Simulation summary

When an O atom (neighbours In at 1.97 Å (which has 5 O), In at 2.08 Å (6 O), In at 2.12 Å (6 O); 3.8 Å from the defect) at an O vacancy (charge +2; the missing O was bonded to 3 In and 1 Zn; nearest metals In at 2.1 Å, Zn at 2.5 Å, In at 2.6 Å, In at 2.6 Å and In at 3.5 Å) in In-Zn-O in the amorphous phase (In:Zn at. ratio 1:1) (1 eV broadening applied, energy calibrant: measured ZnO peak) is calculated with LAK with a full core hole on r²SCAN geometries (remark: not checked against measurements; a learned potential made the glass; includes a lasting rearrangement of the glass), the peak cross-section of the O K-edge absorption (1st of 3 peaks) is 0.98 Mb, the peak cross-section of the O K-edge absorption (2nd of 3 peaks) is 0.64 Mb and the peak cross-section of the O K-edge absorption (3rd of 3 peaks) is 0.53 Mb.
When an O atom (neighbours Zn at 1.95 Å (which has 4 O), In at 2.11 Å (5 O), In at 2.18 Å (5 O), Zn at 2.21 Å (5 O); 2.82 Å from the defect) at an O vacancy (charge +2; the missing O was bonded to 1 In and 3 Zn; nearest metals Zn at 2.4 Å, Zn at 2.4 Å, Zn at 2.4 Å, In at 2.6 Å and Zn at 3.1 Å) in amorphous mixed oxide of indium, gallium and zinc in the atomic proportions 1:1:4 (1 eV broadening applied, energy calibrant: measured ZnO peak) is calculated with LAK with a full core hole on r²SCAN geometries (remark: not checked against measurements; a learned potential made the glass; includes a lasting rearrangement of the glass), the peak cross-section of the O K-edge absorption (1st of 5 peaks) is 0.74 Mb, the peak cross-section of the O K-edge absorption (2nd of 5 peaks) is 0.84 Mb, the peak cross-section of the O K-edge absorption (3rd of 5 peaks) is 0.85 Mb, the peak cross-section of the O K-edge absorption (4th of 5 peaks) is 0.44 Mb and the peak cross-section of the O K-edge absorption (5th of 5 peaks) is 0.34 Mb.
We ran r²SCAN with half a core hole on an O atom (neighbours Ga at 1.92 Å (which has 4 O), Ga at 1.93 Å (4 O), In at 2.14 Å (5 O); 2.51 Å from the defect) at an O vacancy (charge +2; the missing O was bonded to 1 In and 3 Ga; nearest metals Ga at 2.2 Å, In at 2.3 Å, Ga at 2.5 Å, Ga at 2.6 Å and Ga at 3.0 Å) in amorphous mixed oxide of indium, gallium and zinc in the atomic proportions 1:3:2 (1 eV broadening applied, energy calibrant: measured ZnO peak) (remark: not checked against measurements; a learned potential made the glass) and found that its peak cross-section of the O K-edge absorption (1st of 4 peaks) is 1.13 Mb, its peak cross-section of the O K-edge absorption (2nd of 4 peaks) is 0.96 Mb, its peak cross-section of the O K-edge absorption (3rd of 4 peaks) is 0.49 Mb and its peak cross-section of the O K-edge absorption (4th of 4 peaks) is 0.45 Mb.
When an O atom (neighbours Ga at 1.86 Å (which has 3 O), Zn at 1.87 Å (4 O), In at 2.06 Å (6 O); 2.84 Å from the defect) at an O vacancy (charge 0; the missing O was bonded to 1 In, 1 Ga and 1 Zn; nearest metals Ga at 1.4 Å, Zn at 1.8 Å, In at 2.2 Å, Zn at 3.0 Å and In at 3.5 Å) in low-density amorphous InGaZnO4 (5.24 g/cm³) (1 eV broadening applied, energy calibrant: measured ZnO peak) is calculated with r²SCAN with a full core hole (remark: not checked against measurements; a learned potential made the glass), the peak cross-section of the O K-edge absorption (1st of 3 peaks) is 1.15 Mb, the peak cross-section of the O K-edge absorption (2nd of 3 peaks) is 0.73 Mb and the peak cross-section of the O K-edge absorption (3rd of 3 peaks) is 0.85 Mb.
When an O atom (neighbours Zn at 1.91 Å (which has 4 O), Zn at 1.99 Å (5 O), In at 2.13 Å (5 O), Zn at 2.35 Å (5 O)) in amorphous In-Ga-Zn oxide (In:Ga:Zn = 5:1:3) (defect-free, quenched sample 2, 1 eV broadening, energy scale calibrated to ZnO's measured peak) is calculated with LAK with a full core hole on r²SCAN geometries (remark: not checked against measurements; a learned potential made the glass), the peak cross-section of the O K-edge absorption (the only peak) is 1.01 Mb.
When an O atom (neighbours Ga at 1.88 Å (which has 5 O), In at 2.07 Å (6 O), In at 2.20 Å (6 O)) in amorphous In-Ga-Zn oxide (In:Ga:Zn = 2:1:1) (defect-free, quenched sample 1, 1 eV broadening, energy scale calibrated to ZnO's measured peak) is calculated with r²SCAN with a full core hole (remark: not checked against measurements; a learned potential made the glass), the peak cross-section of the O K-edge absorption (1st of 4 peaks) is 1.21 Mb, the peak cross-section of the O K-edge absorption (2nd of 4 peaks) is 0.60 Mb, the peak cross-section of the O K-edge absorption (3rd of 4 peaks) is 0.60 Mb and the peak cross-section of the O K-edge absorption (4th of 4 peaks) is 0.57 Mb.
We ran r²SCAN with a full core hole on an O atom (of a hydroxyl; neighbours Zn at 1.97 Å (which has 5 O), In at 2.10 Å (6 O); H at 1.011 Å; 1.01 Å from the defect) at interstitial H (charge +1; as a hydroxyl; nearest metals Zn at 2.3 Å, In at 2.5 Å, Zn at 2.7 Å, Zn at 2.7 Å and Zn at 2.8 Å) in amorphous In-Zn oxide (In:Zn = 1:3) (1 eV broadening, energy scale calibrated to ZnO's measured peak) (remark: not checked against measurements; a learned potential made the glass; includes a lasting rearrangement of the glass) and found that its peak cross-section of the O K-edge absorption (the only peak) is 1.48 Mb.
We ran r²SCAN with half a core hole on an O atom (neighbours Ga at 1.84 Å (which has 4 O), Ga at 1.88 Å (5 O), In at 2.24 Å (5 O); 3.86 Å from the defect) at an O vacancy (charge +2; the missing O was bonded to 2 In and 1 Ga; nearest metals In at 2.1 Å, In at 2.7 Å, Ga at 3.0 Å, Ga at 3.1 Å and Ga at 3.2 Å) in amorphous In-Ga oxide (In:Ga = 1:1) (1 eV broadening, energy scale calibrated to ZnO's measured peak) (remark: not checked against measurements; a learned potential made the glass; includes a lasting rearrangement of the glass) and found that its peak cross-section of the O K-edge absorption (1st of 2 peaks) is 1.10 Mb and its peak cross-section of the O K-edge absorption (2nd of 2 peaks) is 1.16 Mb.